Task: estimate the PBEsol (partly with r²SCAN force constants) + T-matrix and Boltzmann transport result for substitutional N in c-silicon (neutral, off-center N, 1 unpaired electron) (remark: the same calculation in r2SCAN missed its lab check; leaves out scattering by the defect's spin or reorientation; from a small supercell, whose images affect the defect strongly; sensitive to a small gap between the defect's levels).
Answer: defect concentration for a 10% reduction in lattice thermal conductivity at 300 K 6.6e+18 cm⁻³ and defect concentration for a 50% reduction in lattice thermal conductivity at 300 K 1.1e+20 cm⁻³

Q: What does LAK with a full core hole on r²SCAN geometries give for an O atom (neighbours Zn at 1.97 Å (which has 3 O), Zn at 2.00 Å (4 O), Zn at 2.09 Å (4 O), In at 2.10 Å (5 O); 2.43 Å from the defect) at an O vacancy (charge 0; the missing O was bonded to 2 In and 2 Zn; nearest metals Zn at 1.7 Å, In at 2.0 Å, Zn at 2.3 Å, In at 2.5 Å and In at 3.2 Å) in amorphous multicomponent oxide with In, Ga and Zn cations in a mole ratio of 3:1:2 (1 eV smearing, energy calibration from the experimental ZnO peak position) (remark: such values missed their lab check; a learned potential made the glass; it may ionize in a larger cell)?
A: The photon energy at which the O K-edge absorption cross section first reaches 0.25 Mb is 531.33 eV, the center of mass of the O K-edge XAS spectrum between 528 and 548 eV is 538.52 eV, the location of the 1st of 3 maxima in the O K-edge absorption cross-section is 533.8 eV, the energy position of oxygen K-edge XANES peak 2 of 3 is 541.6 eV and the position of the 3rd of 3 oxygen K-edge X-ray absorption peaks is 544.6 eV.

Task: estimate the LAK on r²SCAN geometries result for an O atom (bonded to 3 In and 1 Ga; 3.03 Å from the defect) at interstitial H (charge -1; as H on metal; nearest metals Ga at 1.5 Å, In at 2.3 Å, In at 2.9 Å, In at 3.1 Å and In at 3.3 Å) in amorphous In-Ga-Zn oxide (In:Ga:Zn = 2:1:1) (remark: such values missed their lab check; a learned potential made the glass; usually not the lowest form at this charge; includes a lasting rearrangement of the glass).
Answer: ¹⁷O C_Q 3.86 MHz

Q: What does ωB97X-D3(BJ) give for gaseous HfOBr2⁺ (doublet, cation of: dibromooxohafnium)?
A: The Hf Hirshfeld charge is 1.06 e, the O Hirshfeld charge is -0.14 e, the Hirshfeld charge per Br atom is 0.04 e, the Hirshfeld spin population on the Hf atom is 0.01, the Hirshfeld spin population on the O atom is 0.90 and the integrated spin density on each Br atom (Hirshfeld partitioning) is 0.04.

Task: estimate the transition-state theory on optB88-vdW//r²SCAN+rVV10 result for the reaction 2 SiC4H11O3* → SiC4H10O3* + C4H10 + SiH2O3* at a full inhibitor layer of butyltrihydroxysilane (bound by Si(nBu)(OH)3 → SiC4H11O3* + ½ H2; 5.4 per nm²) on clean W(110) surface (lateral cell area: 1.48 nm²) (remark: r2SCAN+rVV10 missed its lab check on layers' densities and losses; other bonds change too; the products may lie far above their lowest places).
Answer: log10 kr (reverse reaction, kr in s⁻¹) at 250 °C -11.4

Task: estimate the r²SCAN result for an In atom (neighbours O at 2.14, 2.14, 2.15, 2.18 and 2.24 Å; nearest metal Zn at 3.08 Å; 2.29 Å from the defect) at an O vacancy (charge +1; the missing O was bonded to 2 In, 1 Ga and 1 Zn; nearest metals Ga at 1.9 Å, Zn at 2.0 Å, In at 2.2 Å, In at 2.3 Å and In at 3.7 Å) in amorphous InGaZnO4 (cooled at 270 K/ps) (remark: a learned potential made the glass; it may ionize in a larger cell; this form is never the stable one in HSE06).
Answer: s-projected atomic spin population (PAW sphere) 0.025 electrons, p spin population ρp inside the atom's PAW sphere 0.007 electrons and d-orbital spin population in the atom's PAW sphere 0.003 electrons

Q: What does r²SCAN give for polar orthorhombic (Pca21) HfO2 ((001) film at 0% biaxial strain, lowest unconstrained path found for polarization reversal in 32 formula units) (remark: not checked against measurements)?
A: The ferroelectric switching barrier is 38.5 meV per formula unit.

Q: What does r²SCAN give for the (120) twin boundary in monoclinic ZrO2 (remark: not checked against measurements)?
A: The grain-boundary energy, γGB is 1.520 J m-2 and the excess volume per unit area is 0.25 Å.

Q: What does HSE06-D3(BJ)//r²SCAN+rVV10 give for the reaction In* + 3 Htfac(g) → In vacancy holding 3 H + In(tfac)3(g) (tfac = trifluoroacetylacetonate) at a top In atom (originally bonded to 5 O) on bare bixbyite-type In₂O₃(111) (lateral cell area of 1.78 nm²) (remark: r2SCAN+rVV10 missed its lab check on which materials etch)?
A: The overall reaction energy per atom removed is -1.06 eV.

Task: estimate the r²SCAN result for a three-Ga-backed N dangling-bond trap near SiO2 on polar-face Al0.25Ga0.75N (1.0 Å into the Al0.25Ga0.75N from interface 2, the N face, (000-1), of Al0.25Ga0.75N against SiO2, total charge 0, reaction: N• + H2 → N-H + H) (remark: one path at one site in one model; only H's modes are counted; not checked against measurements).
Answer: zero-point vibrational energy (ZPVE) correction to the forward barrier height, with H -0.094 eV, ΔZPE of the forward barrier for D -0.067 eV, ΔZPE of the reverse barrier with hydrogen -0.062 eV, ΔZPE of the reverse barrier with deuterium -0.044 eV, ZPE correction to the reaction energy (H) -0.032 eV and ZPE correction to the reaction energy (D) -0.023 eV

Task: estimate the PBEsol at r²SCAN's lattice result for the vacancy-H pair (V_Si–Hᵢ) in α-quartz silica (defect charge -3, C1 point symmetry) (remark: may depend on the cell's size and k-points).
Answer: H–O bond length at the defect 1.105 Å and d(H···O) from the defect H to the closest acceptor it faces 1.338 Å

Task: estimate the RPBE ΔSCF on r²SCAN+rVV10 geometries result for a C atom (in C6H6N; bonded to H and 2 C, and to Cu of the surface) of the adsorbed product of the step aniline → NHPh* + H* (aniline dissociates at a bond to H) on clean Cu(111) surface (surface coverage 1.14 nm⁻²) (remark: its lab check passed, but had no case like this; the product may have lower forms).
Answer: C 1s BE (vs. EF, one-point calibration to experiment) 284.25 eV

Task: estimate the RPBE on rescaled r²SCAN geometries result for N at a vacancy trap on the Al sublattice of rhodium aluminide (RhAl) [Pm3̄m] (4 Al and 1 Rh neighbouring N, after migration of one Rh from its own sublattice to that of Al, energy to create the vacancy included, N supplied by NH₃ liberating H₂, Al removed to a pure Al reservoir) (remark: not checked against measurements).
Answer: E_sol (no ZPE) 5.55 eV and energy of solution corrected for zero-point vibrations using r2SCAN frequencies 5.14 eV

Task: estimate the PBE0-D3(BJ)/SMD//B3LYP-D4 result for the aqueous wet-etch step in which NH₃ breaks the Si-Cl bond of Si(SiH₃)₃-Cl (a cluster model for silicon previously etched with a halogen) (3 additional explicit H₂O, etchant at 1 mol L⁻¹, associative reaction path) (remark: this method missed its lab check; no saddle was found, so a constrained structure stands in for it).
Answer: Gibbs free energy change ΔG on going from the separated reactants to the second TS (Si–Cl scission) at 25 °C 49.0 kJ/mol

Q: What does r²SCAN with semicore states give for an O atom (bonded to 1 In and 3 Zn at 1.94 to 2.31 Å) in a-InZnO (In:Zn = 1:2) (sample 1, generated by quenching, no defect introduced) (remark: such values missed their lab check; a learned potential made the glass; the sign means little, as η is near 1)?
A: The ¹⁷O C_Q is 1.91 MHz.

Q: What does optB86b-vdW on r²SCAN geometries give for a neutral missing N atom in vanadium nitride (VN) [P6̄m2] (remark: not checked against measurements)?
A: The defect formation energy with N₂ as the reference is 3.90 eV.